Simulation summary

With r2SCAN on r2SCAN+rVV10 geometries, we obtain for one H2 molecule in vitreous SnO₂ (most favorable site in one cell, center to nearest glass atom 1.55 Å before insertion, shortest contact after insertion 2.14 Å for H–O) (remark: not checked against measurements; a learned potential made the glass; bonds of the glass change; for the intact gas, which may also react with the glass) a dissolution energy (referenced to the free gas, negative if favorable) of 0.33 eV.
With PBEsol on HSE06 geometries, we obtain for a complex of Ca substituting for Al and an Al vacancy in α-alumina in R-3c, No. 167 (charge -3, spin 1/2, about C1 symmetry, nucleus: Ca with 6 O at 2.07 to 2.35 Å, part of the defect, 2.07 Å from the atom with the most spin) a quadrupole coupling constant e²qQ/h of ⁴³Ca of -3.74 MHz and a net unpaired spin inside the atomic Voronoi polyhedron of 0.015 electrons.
With DFT (r2SCAN), we obtain for the recoil ejection of HfF5 from the surface of rearranged form of amorphous HfO2 with F, then modified (added HF: 1.7 per nm²) (whole HfF₅ group kicked away from the surface along its normal, ligands shared with neighbours included, 1 Hf-O and 4 F-Hf surface bonds, Hf 1.84 Å below the topmost atom, 1.19 nm² slab cell at 0 K) (remark: a learned potential made the glass) a mean Bader charge on the bonded O neighbors before the kick of -1.28 e.
Calculations on an O atom (bonded to 1 Si at 1.60 Å and 1 Ga at 1.84 Å with an angle of 124°; 3.5 Å from the defect's centre; 0.7 Å into the amorphous SiO2 from the interface) at an N vacancy with added 2 H (charge 0; spin moment 1 μB; 0.3 Å into the amorphous SiO2 from the interface) in a stack of SiO2 on GaN(1-100) with HSE06 ΔSCF (remark: atoms' shifts narrowly missed their lab check; one small model of the interface; the mean of any spin-split line; atoms move off their sites; a lower structure may be missing) yield an O 1s CLS vs. the same atom with the defect absent of -0.04 eV.